Calculated properties

Task: estimate the r2SCAN+rVV10 result for Tl4S3 in P21/c.
Answer: band gap pressure coefficient -44.4 meV/GPa, calculated band gap volume deformation potential 1.21 eV, calculated hydrostatic deformation potential of the lowest direct gap (dE/d ln V) 1.14 eV and inverse volume compressibility 27.3 GPa